Computed values

| crystal | system | method | remark | result |
|---|---|---|---|---|
| gaseous InH2(NH2) | name: amidodihydridoindium | binary-encounter-Bethe (BEB) theory on G0W0 levels//ωB97X-D3(BJ) | this method missed its lab check | maximum total electron ionization cross section σ_max 8.22 Å² |
| gaseous BH(NEt2) | name: (diethylamido)hydridoboron | binary-encounter-Bethe (BEB) theory on Hartree-Fock orbitals with an ωB97M-V threshold | this method missed its lab check | maximum total electron ionization cross section σ_max 14.9 Å² |
| gaseous SnClI3 | name: chlorotriiodotin | binary-encounter-Bethe (BEB) theory on G0W0 levels//ωB97X-D3(BJ) | this method missed its lab check | maximum total electron ionization cross section σ_max 23.2 Å² |
| gaseous SiHClBr | name: bromochlorosilyl radical | binary-encounter-Bethe (BEB) theory on Hartree-Fock orbitals with an ωB97M-V threshold | this method missed its lab check | maximum total electron ionization cross section σ_max 10.4 Å² |
| gaseous ZrCpCl3 | name: trichloro(cyclopentadienyl)zirconium | binary-encounter-Bethe (BEB) theory on G0W0 levels//ωB97X-D3(BJ) | not checked against measurements | maximum total electron ionization cross section σ_max 25.9 Å²; electron energy at the ionization cross section maximum 70 eV |
| gaseous SbMe2(NHtBu) | name: (tert-butylamido)dimethylantimony | binary-encounter-Bethe (BEB) theory on G0W0 levels//ωB97X-D3(BJ) | this method missed its lab check | maximum total electron ionization cross section σ_max 26.0 Å² |
| gaseous SF3Br | name: bromotrifluorosulfur | binary-encounter-Bethe (BEB) theory on Hartree-Fock orbitals with an ωB97M-V threshold | this method missed its lab check | maximum total electron ionization cross section σ_max 8.67 Å² |
| gaseous SiHFBr | name: bromofluorosilyl radical | binary-encounter-Bethe (BEB) theory on G0W0 levels//ωB97X-D3(BJ) | this method missed its lab check | maximum total electron ionization cross section σ_max 8.48 Å² |
| gaseous GaMe(NMe2)2 | name: bis(dimethylamido)(methyl)gallium | binary-encounter-Bethe (BEB) theory on Hartree-Fock orbitals with an ωB97M-V threshold | this method missed its lab check | maximum total electron ionization cross section σ_max 21.4 Å² |
| gaseous BMeCl | name: chloro(methyl)boron | binary-encounter-Bethe (BEB) theory on Hartree-Fock orbitals with an ωB97M-V threshold | this method missed its lab check | maximum total electron ionization cross section σ_max 8.02 Å² |
| gaseous Co(CO)2(NO)(N2) | name: dicarbonyl(dinitrogen)(nitrosyl)cobalt | binary-encounter-Bethe (BEB) theory on G0W0 levels//ωB97X-D3(BJ) | not checked against measurements; spin-contaminated | maximum total electron ionization cross section σ_max 16.1 Å²; electron energy at the ionization cross section maximum 100 eV |
| gaseous ZrCp2Me | name: bis(cyclopentadienyl)(methyl)zirconium | binary-encounter-Bethe (BEB) theory on G0W0 levels//ωB97X-D3(BJ) | not checked against measurements | maximum total electron ionization cross section σ_max 33.9 Å²; electron energy at the ionization cross section maximum 68 eV |